Simulation summary

When Sr₂YCoO₅ (No. 62) is calculated with r²SCAN+U, the formation energy is -2.79 eV per atom.
We ran r²SCAN+rVV10 on Si₂CO₂ (No. 143) and found that its formation energy is -1.89 eV per atom.
We ran r2SCAN on CrAgIn8 (Cmcm) and found that its formation energy is 0.00 eV per atom.
We ran r²SCAN+rVV10 on Zn2SnSb2Te (P3m1) and found that its formation energy is -0.19 eV per atom.
We ran r2SCAN on In2MoO6 (P63/mcm) and found that its formation energy is -1.69 eV per atom.
When Au₃SbSe₄ (No. 2) is calculated with r²SCAN+rVV10, the formation energy is -0.10 eV per atom.
We ran r²SCAN+rVV10 on SnVO₃F (No. 4) and found that its formation energy is -2.44 eV per atom.
When Zn2PdIrS5 (P-1) is calculated with r²SCAN+rVV10, the formation energy is -0.57 eV per atom.
We ran r2SCAN on Pd₄Al₃Ge (No. 146) and found that its formation energy is -0.78 eV per atom.
We ran r2SCAN on GeSi₂O₆ (No. 5) and found that its formation energy is -2.59 eV per atom.
When Gd2S3-type yttrium oxide (No. 62) is calculated with r2SCAN, the formation energy is -3.77 eV per atom. When Y2O3 (Ia-3) is measured, the formation enthalpy is -1900 kJ/mol (298 K).
We ran HSE06 on pyrite-type germanium dioxide and found that its formation energy is -1.45 eV per atom. When GeO2 (phase not stated) is measured, the formation enthalpy is -580 kJ/mol (298 K).
We ran r2SCAN on BaSrYNbO₆ (No. 216) and found that its formation energy is -3.35 eV per atom.
We ran r2SCAN on CuTiTaO5 (P21/c) and found that its formation energy is -2.65 eV per atom.
We ran r2SCAN on YRhWO₆ (No. 163) and found that its formation energy is -2.38 eV per atom.
When Ba2PdMoTe4 (P21/m) is calculated with r2SCAN, the formation energy is -1.11 eV per atom.
We ran r2SCAN on LaAu3Zn5 (P21/m) and found that its formation energy is -0.46 eV per atom.
We ran r²SCAN+rVV10 on Pt₃S₂ (No. 166) and found that its formation energy is -0.28 eV per atom.
We ran r²SCAN+rVV10 on TlSb (F-43m) and found that its formation energy is 0.13 eV per atom.
When spinel magnesium scandium selenide is calculated with r2SCAN, the formation energy is -1.83 eV per atom.
When TiGe₃N₅ (No. 166) is calculated with r2SCAN, the formation energy is -0.48 eV per atom.
We ran optB86b-vdW on bismuth monochloride (No. 164) and found that its formation energy is -0.50 eV per atom. In the lab, BiCl (phase not stated) shows a formation enthalpy of -31.2 kcal/mol, or -0.676 eV/atom (single crystal, 298 K).
We ran r²SCAN+rVV10 on Y₂NbS₅ (No. 2) and found that its formation energy is -1.90 eV per atom.
When RbCr₈O₁₆ (No. 85) is calculated with r2SCAN, the formation energy is -2.22 eV per atom.